First-principles data

[r2SCAN] DyRuSi (dysprosium ruthenium silicide) in Pnma (remark: 4f moments left out): net magnetic moment = 0.00 μB per atom
[r2SCAN+rVV10] MgICl in P-3m1: formation energy = -1.65 eV per atom
[r2SCAN] LuMoO4Cl in P-1: electronic permittivity by r2SCAN = 3.61
[r2SCAN] Rb3RaH5 (rubidium radium hydride) in P-3m1: density = 3.55 g/cm³, energy above competing phases = 17 meV/atom, cohesive energy = 2.04 eV/atom
[r2SCAN] IrSb (iridium antimonide) in P63/mmc: formation energy = -0.23 eV per atom
[r2SCAN] boron-doped silicon with a dopant concentration of 10^20.7 cm⁻³, grown at 900 °C under a hydrogen partial pressure of 10^−2.5 bar and subsequently annealed at 400 °C (remark: an upper limit): log10 of the compensating charge per cm³ = 12
[r2SCAN] Hf4MoC3N2 in R-3m: net magnetic moment = 0.00 μB per atom
[r2SCAN+rVV10] Sc3AlH (scandium aluminum hydride) in Pm-3m, (100)-oriented surface: surface energy = 1.42 J/m²
[PBEsol] CsNdTi2O6 (cesium neodymium titanium oxide) in P4/mmm: volume = 15.7 Å³ per atom
[r2SCAN] Ta2AlB6 in P6/mmm: calculated band gap = 0.00 eV
[r2SCAN+rVV10] CrB-type MoB(130) surface: surface energy = 3.13 J/m²
[r2SCAN] Rh6SiAsP in I4mm: density = 9.52 g/cm³, cohesive energy = 5.55 eV/atom, states at Fermi level = 0.416 per eV per atom
[r2SCAN] NaInTe2O8 in P2/c: density = 5.79 g/cm³, energy above competing phases = 61 meV/atom, cohesive energy = 3.88 eV/atom
[PBE] NbRh4 in I4/m, (121) surface: surface energy = 2.00 J/m²
[r2SCAN+rVV10] NaHf2ZrN4 (sodium hafnium zirconium nitride) in R3m, (0001)-oriented surface: surface energy = 1.16 J/m²
[r2SCAN] Pb2CdF6 (lead cadmium fluoride) in P21/c: density = 7.25 g/cm³, energy above competing phases = 25 meV/atom, cohesive energy = 3.84 eV/atom